First-principles data

[DFT (PBEsol)] La₃TeS₂ [P3̄m1, No. 164]: bulk modulus B0 = 78 GPa
[DFT (PBEsol)] MgTi₂Ir₃ [P4/mmm, No. 123]: bulk modulus B0 = 182 GPa
[DFT (r2SCAN)] V4In3 [P6/mmm] (remark: not the ground state; doubtful): bulk modulus B0 = 119 GPa
[PET-OMat-S (machine-learned potential)] CrCu₃ [Pm3̄m, No. 221]: bulk modulus B0 = 107 GPa
[DFT (PBEsol)] Zr₆SnSi [Pm3̄, No. 200]: bulk modulus B0 = 114 GPa
[PET-OMat-S (machine-learned potential)] Cs₂LiAlCl₆ [P3̄m1, No. 164]: bulk modulus B0 = 12 GPa
[DFT (PBEsol)] Ga2AlPAs2 [Cm]: bulk modulus B0 = 75 GPa
[DFT (r2SCAN)] Sr₂CaCo₃Si₆ [C2/m, No. 12]: bulk modulus B0 = 95 GPa
[hybrid DFT (HSE06)] InAuSn [F-43m]: bulk modulus B0 = 69 GPa
[PET-OMAD-S (machine-learned potential)] RuCo₂Si₃ [P4/mmm, No. 123]: bulk modulus B0 = 237 GPa
[DFT (PBEsol)] BaNiCu₂ [R3̄m, No. 166]: bulk modulus B0 = 65 GPa
[DFT (PBEsol)] Y2Ag2Se3S [Cm]: bulk modulus B0 = 50 GPa
[DFT (PBEsol)] TiAgAl₂ [P4mm, No. 99]: bulk modulus B0 = 108 GPa
[PET-MAD-S 1.6 (machine-learned potential)] Sr₂Ca₂Mg₂P₂BiSb [Cm, No. 8]: bulk modulus B0 = 39 GPa
[PET-OMAD-S (machine-learned potential)] RbBaHgAs [F-43m]: bulk modulus B0 = 27 GPa
[DFT (PBEsol)] AlB₄N₅ [R3m, No. 160]: bulk modulus B0 = 323 GPa
[PET-OMat-S (machine-learned potential)] TaNb₃Mo₄ [Pmmm, No. 47]: bulk modulus B0 = 214 GPa
[MACE-MPA-0 (machine-learned potential)] CaAlAg₄ [F4̄3m, No. 216]: bulk modulus B0 = 59 GPa
[DFT (PBEsol)] Cu10CoNi [I4/mmm]: bulk modulus B0 = 177 GPa
[DFT (PBEsol)] Zr3C2Si [P63/mmc]: bulk modulus B0 = 179 GPa
[DFT (PBEsol)] MgYPt₂ [Fm3̄m, No. 225]: bulk modulus B0 = 122 GPa
[hybrid DFT (HSE06)] CaYAg₂Ge₂ [P3̄m1, No. 164]: bulk modulus B0 = 62 GPa
[MACE-MPA-0 (machine-learned potential)] Zr₂Al₃Ge [Pmm2, No. 25]: bulk modulus B0 = 116 GPa
[DFT (PBEsol)] MgCd4SeS4 [I-4]: bulk modulus B0 = 58 GPa